First-principles data

We ran r2SCAN+rVV10 on Nb(PF6)F4 [P-1] and found that its formation energy is -3.06 eV/atom. We ran r²SCAN on Mg1 Rh4 Sb2 Y1 [R-3m] and found that its electrons per atom (filled shells, Sb 5p) is 3.4 and its band centre from the Fermi level (filled shells, Sb 5p) is -4.64 eV. We ran r2SCAN+rVV10 on Au6 Rb4 S5 [P-62c] and found that its mean Bader charge (Rb) is 0.82 e, its mean Bader charge (Au) is -0.01 e and its mean Bader charge (S) is -0.65 e. We ran r²SCAN on W2Fe3Si [P63/mmc] and found that its bulk modulus is 237 GPa. We ran r2SCAN+U+rVV10 on molybdenum(V) fluoride [Pbcm] and found that its distance to the next valence band of its spin is 0.00 eV. We ran r2SCAN+U on Cl6 Co1 Li4 [Cc] and found that its mean Bader charge (Li) is 0.91 e, its mean Bader charge (Co) is 1.21 e and its mean Bader charge (Cl) is -0.81 e. When Nb2MoIr [P4/mmm] is calculated with r²SCAN, the interband ε2 (0.5 eV) is 72, the interband ε2 (0.75 eV) is 60, the interband ε2 (1 eV) is 48, the interband ε2 (1.25 eV) is 48, the interband ε2 (1.5 eV) is 53 and the interband ε2 (2 eV) is 35. We ran r²SCAN on Ba2 O6 Sc2 Sr1 [I4/mmm] and found that its electrons per atom (filled shells, Ba 5p) is 5.9, its band centre from the valence band top (filled shells, Ba 5p) is -11.23 eV, its electrons per atom (filled shells, Sc 3d) is 1.3, its band centre from the valence band top (filled shells, Sc 3d) is -2.23 eV, its electrons per atom (filled shells, O 2p) is 5.2 and its band centre from the valence band top (filled shells, O 2p) is -1.76 eV.